According to DFT-HSE06, Si on C's site near the interface of SiO2 on the polar faces of 4H-SiC (model 3) (6.4 Å into the 4H-SiC from interface 1, the Si face, (0001), of 4H-SiC against SiO2, at a site bonded to 4 Si) (remark: one site in one model; this method missed its lab check) has an effective correlation energy U (negative for negative-U behavior), charge state +1 of 0.56 eV.